Computed values

Compound	Space group	Functional	Result
tetragonal CaPt₂Zn₂	I4/mmm, No. 139	DFT (r2SCAN)	states at the Fermi level 0.30 per eV per atom
GdPdGe	Pmmn	DFT (r2SCAN)	states at the Fermi level 0.31 per eV per atom
monoclinic C₉H₆Cl₃NO	P2₁/c, No. 14	r²SCAN+rVV10	field gradient Vzz (O) -14.1 ×10²¹ V/m²; field gradient's asymmetry (O) 0.06; quadrupole coupling size (O) 8.75 MHz; highest NQR line (O) 2.62 MHz; field gradient Vzz (N) -7.76 ×10²¹ V/m²; field gradient's asymmetry (N) 0.12
monoclinic C₂H₆N₆	P2₁/c, No. 14	r²SCAN+rVV10 shifted to the HSE06 gap	onset of direct absorption at 1 per μm 5.29 eV; calculated onset above band gap 0.02 eV; onset of direct absorption at 10 per μm 5.29 eV; direct absorption at 589 nm 0.00 per μm; efficiency of an ideal solar cell 0.5 μm thick by direct absorption 0.0 %
orthorhombic KNpTaO₆	Imma, No. 74	r²SCAN+U	nearest neighbours (Ta–O) 1.95 Å; nearest neighbours (Np–O) 2.04 Å; nearest neighbours (K–O) 2.88 Å
orthorhombic PbNb₂F₁₁	Ibam, No. 72	DFT (r2SCAN)	mean Bader charge (Pb) 1.73 e; mean Bader charge (Nb) 2.98 e; mean Bader charge (F) -0.70 e
monoclinic C₁₀H₂₀O₂	P2₁, No. 4	r²SCAN+rVV10	bulk over shear modulus 2.04; longitudinal sound speed 4.04 km/s; transverse sound speed 2.20 km/s; mean sound speed 2.45 km/s; Debye temperature 371 K; minimum lattice thermal conductivity 1.2 W/(m K)
triclinic MgMn₄Ta₄Nb₄O₂₄	P1, No. 1	r²SCAN+U	electron effective mass 4.50 electron masses